{"formula": "MoN32PSi14", "sg": "P1", "xc": "DFT (r2SCAN)", "net magnetization [μ_B/atom]": 0.00}
{"formula": "Li2SbAs", "sg": "I-4", "xc": "DFT (r2SCAN)", "net magnetization [μ_B/atom]": 0.00}